DFT results

zinc blende GaAs, (110) surface, 16.3 Å film by SevenNet-l3i5 (machine-learned potential) -> surface energy σ 0.5 J m-2 [expt.: surface energy = 0.73 J/m² (single crystal, (110) face, indentation bend fracture)]
γ-Y2Si2O7 (P21/c, no. 14), (010) surface, 16.2 Å film by AM05 -> calculated VBM–CBM gap 4.4 eV
zinc blende AlP (F-43m, no. 216), neutral H(i), 54-atom cell by LDA -> calculated widest DOS gap near the Fermi level EF 1.399 eV, calculated ε(lowest unoccupied) − ε(highest occupied) 0.000 eV [expt.: undoped AlP (zincblende, F-43m): band gap = 2.45 eV (298 K, indirect)]
HfZr4C2N3 (Cm, no. 8), neutral Zr(i), 30-atom cell, from the pure elements by r²SCAN (remark: doubtful: it includes the strain energy of another functional's geometry) -> energy of formation 10.8 eV
TlCl (Cmcm, no. 63), Pb(Tl), under -0.5% of biaxial strain in the (100) plane, 25% Pb by GGA-PBEsol -> length of lattice vector a 4.206 Å, unit-cell parameter b 11.81 Å, c lattice constant 4.640 Å, average distance from the dopant site to its 9 nearest neighbors 3.329 Å, change in average atomic volume -0.353 %
HgZnSeTe (P3m1, no. 156) by SevenNet-l3i5 (machine-learned potential) (remark: without LO-TO splitting) -> highest Γ-point phonon frequency 180 cm-1
orthorhombic tridymite (SiO2) (C2221, no. 20) by GGA-PBE (remark: doubtful: it includes the strain energy of another functional's geometry) -> formation enthalpy -2.7 eV/atom [expt.: SiO2 (cristobalite): formation enthalpy = -909.5 kJ/mol (298 K, marked uncertain)]
xenotime-type ScPO4 by GGA-PBEsol -> formation enthalpy -3.0 eV/atom
MgO (Fm-3m), F substituting for O, 1 in 16 by GGA-PBEsol -> length of lattice vector a 4.258 Å, average distance from the dopant site to its 6 nearest neighbors 2.219 Å, change in average atomic volume 3.456 %
GeSi2N4 (P21/m), (010) surface, 4.4 Å film by PBE0@PBE -> valence band maximum below the vacuum level 7.1 eV
MoNbN2 (P-6m2) by GGA-PBEsol (remark: doubtful) -> density of states within about 0.4 eV of the Fermi energy 0.456 states/eV per atom
TiV3Al2C2 (P3m1), (11-20) surface, 4.4 Å film by GGA-PBEsol -> mean nearest-neighbor separation 2.119 Å, extent of the slab's atomic coordinates along the surface normal 2.971 Å, smallest interatomic separation 1.902 Å
MoCoSi (F-43m, no. 216) by GGA-PBE -> mean atomic volume 14 Å3/atom
Sn3S2Se4 (Cm, no. 8) by PET-OMat-S+D3(BJ) (machine-learned potential) -> VRH shear modulus G 18.57 GPa, E_Hill 47.32 GPa, Poisson's ratio νH in the Hill approximation 0.274
GeSi5 (Imm2, no. 44), neutral Ge(i), 30-atom cell, Ge-rich by GGA-PBEsol -> energy of formation 3.4 eV
FeSi-type RuGe, As(Ge), 1 in 16 by GGA-PBEsol -> substitution energy 0.4 eV